First-principles data

- ScTeSe4 in C2/m, sheet, 2 layers: r2SCAN+rVV10 mean density of states in a window of roughly ±0.2 eV centred on EF 0.503 states/eV per atom